Computed values

r2SCAN predicts that Zn3WO6 (space group Pa-3) has a net magnetization of 0.00 μB per atom. r2SCAN predicts that InGeO (space group P42/mcm) has a net magnetization of 0.00 μB per atom. r²SCAN+rVV10 predicts that Ni2InBi3 (space group Cmcm) has a net magnetization of 0.00 μB per atom. r²SCAN+rVV10 gives InGa2AlO6 (space group R3) a net magnetization of 0.00 μB per atom. r²SCAN+rVV10 predicts that GeB2Se5 (space group Pbcn) has a net magnetization of 0.00 μB per atom. r²SCAN+rVV10 gives MoNi3As3 (space group Cm) a net magnetization of 0.00 μB per atom. r2SCAN gives VCoPd5Te2 (space group I4mm) a net magnetization of 0.00 μB per atom. r2SCAN gives BaLaTaO5 (space group P21/c) a net magnetization of 0.00 μB per atom. r²SCAN+rVV10 predicts that In5BiSe (space group P-3m1) has a net magnetization of 0.00 μB per atom. r²SCAN+rVV10 gives In4As2S3 (space group Cc) a net magnetization of 0.00 μB per atom. r²SCAN+rVV10 predicts that Pb3Zn2S4 (space group R-3m) has a net magnetization of 0.00 μB per atom. r2SCAN predicts that Ca5Bi6NiO12Cl6 (space group Amm2) has a net magnetization of 0.00 μB per atom.